DFT results

Task: estimate the PBEsol ΔSCF on r2SCAN+rVV10 geometries result for a surface Ru atom (bonded to O and 9 Ru, and to 2 C of the adsorbate; 0.9 Å below the adsorbate-free surface's top heavy atom) beside reacted RuCpEt(CO)2 (split into C7H5O2Ru (on Ru) and C2H5 (on Ru)) on (0001) face of ruthenium with 25% of its hcp hollows filled by oxygen in a 2×2 superstructure (adsorbed at an areal density of 0.99/nm²) (remark: its lab check passed, but had no case like this; other products may be lower).
Answer: core-level Ru 3d5/2 binding energy (from the Fermi level, calibrated to one measured line) 280.27 eV and core-level Ru 3d5/2 binding-energy shift (relative to the substrate's own line) 0.28 eV